Calculated properties

In experiments on bulk HfO2 (monoclinic, P21/c), the band gap is 5.7 eV.
Task: estimate the PBEsol result for antipolar orthorhombic HfO₂(010) surface (5.0-Å-thick slab).
Answer: calculated band gap 3.84 eV

Task: estimate the PET-MAD-S 1.6 (machine-learned potential) result for La₂Zn₃AlGe₄ in P-4m2.
Answer: K0 76 GPa

Task: estimate the MACE-MPA-0 (machine-learned potential) result for a Ge_{Sb} center in BaInSb in Pnma (1 of 8 replaced).
Answer: substitution energy E_sub 1.00 eV

In experiments on V2O3 (R-3c), the ordered moment is 1.2 μB (for V).
Q: What does PBEsol give for corundum-type V2O3 in R-3c?
A: The DOS within ~0.2 eV of EF is 0.306 states/eV per atom, the spin polarisation near the Fermi level is 22.51 % and the largest single-site spin moment (m_max) is 0.863 μ_B.

Task: estimate the HSE06 result for a Ti_{Nb}⁰ center (next to 2 Cu, 8 Nb and 4 Ti) in TiNb₂Cu in P4mm (32-atom simulation cell).
Answer: DOS within ~0.4 eV of EF 0.781 states/eV per atom

Task: estimate the r2SCAN+SOC result for a Vac_{Se}⁰ center (site 3 of 7) in a sheet of Hf₂Ti₂Se₇Te (36-atom simulation cell).
Answer: work function Φ 5.05 eV

Q: What does LDA give for BaAuGe(11-20) surface in P-6m2 (8.9-Å-thick slab) (remark: doubtful: it includes the strain energy of another functional's geometry)?
A: The γ_surf is 0.99 J/m².

Q: What does evGW0@r2SCAN give for Al substituting for Ga in H3GaNF3 in C2 (1 in 6) (remark: doubtful: the cells may differ in a second way, such as a distortion that only some of them made, so their differences needn't come from the stated change)?
A: The calculated largest energy gap near the Fermi level is 10.33 eV and the calculated E_LUMO − E_HOMO is 10.33 eV.

Task: estimate the r2SCAN+D3(BJ)-ATM result for K₂VBr₆(001) surface in C2/m (17.8-Å-thick slab).
Answer: E_vac − E_VBM 6.05 eV

Task: estimate the MS2 result for SrPdMnGe₂ in I-4m2.
Answer: DOS within ~0.4 eV of EF 0.450 states/eV per atom, spin polarisation near the Fermi level 18.46 % and largest single-site spin moment (m_max) 3.683 μ_B

Task: estimate the PBEsol result for Cu2TlAlS4 in I-4.
Answer: volume per atom 19.8 Å³/atom

Task: estimate the HSE06+D3(BJ) result for Pb substituting for Sb in SbAs3Te6 in P21/m (1 in 4) (remark: doubtful: it includes the strain energy of another functional's geometry).
Answer: substitution energy E_sub -0.21 eV